Computed values

ωB97X-D3(BJ) gives gaseous WCl4⁺ (doublet, cation of: tungsten tetrachloride) an E_ZPE of 0.154 eV, a lowest harmonic frequency of 92 cm^-1 and a highest harmonic vibrational frequency of 491 cm^-1.
ωB97X-D3(BJ) predicts that gaseous Mo(iPrCp)2H2 (name: dihydridobis(isopropylcyclopentadienyl)molybdenum) has an E_ZPE of 9.747 eV.
ωB97X-D3(BJ) predicts that gaseous MoMe6 (name: hexamethylmolybdenum) has an E_ZPE of 5.978 eV.
ωB97X-D3(BJ) gives gaseous Ga(OMe)2⁺ (singlet, cation of: dimethoxogallium) an E_ZPE of 2.299 eV.
ωB97X-D3(BJ) gives gaseous ZnMeCl⁻ (doublet, anion of: chloro(methyl)zinc) an E_ZPE of 0.949 eV, a lowest harmonic frequency of 47 cm^-1 and a highest harmonic vibrational frequency of 3112 cm^-1.
ωB97X-D3(BJ) gives gaseous AlCpH⁻ (singlet, rearranged, anion of: (cyclopentadienyl)hydridoaluminium) an E_ZPE of 2.379 eV.
ωB97X-D3(BJ) predicts that gaseous AlMe(O2CH)⁻ (singlet, rearranged, anion of: (formato)(methyl)aluminium) has an E_ZPE of 1.566 eV.
ωB97X-D3(BJ) gives gaseous ZnCl(OMe)⁻ (doublet, anion of: chloro(methoxo)zinc) an E_ZPE of 1.120 eV, a lowest harmonic frequency of 58 cm^-1 and a highest harmonic vibrational frequency of 2995 cm^-1.
ωB97X-D3(BJ) gives gaseous SiMe(CF3)⁺ (doublet, cation of: methyl(trifluoromethyl)silicon) an E_ZPE of 1.353 eV.
ωB97X-D3(BJ) gives gaseous GeH2(OMe2)⁻ (doublet, in loosely held pieces, anion of: (dimethyl ether)dihydridogermanium) an E_ZPE of 2.496 eV.
ωB97X-D3(BJ) gives gaseous GaH3(C2H4)⁻ (doublet, anion of: (ethylene)trihydridogallium) an E_ZPE of 1.888 eV.
ωB97X-D3(BJ) predicts that gaseous Zn(nBu)⁻ (singlet, anion of: butylzinc) has an E_ZPE of 3.254 eV.